Calculated properties

With r²SCAN on HSE06 geometries, we obtain for Ga-site Au (AuGa) in gallium phosphide (charge +1, spin 3/2, about Td symmetry, nucleus: P with 3 Ga at 2.36 to 2.37 Å and 1 Au at 2.42 Å, 2.42 Å from the atom with the most spin, mean of 4 alike) (remark: the ground state is unsure; the isotropic part lacks core polarization) an isotropic ³¹P hyperfine coupling constant of 58.9 MHz and an axial hyperfine parameter b of phosphorus-31 (with A∥ = a + 2b) of 28.1 MHz.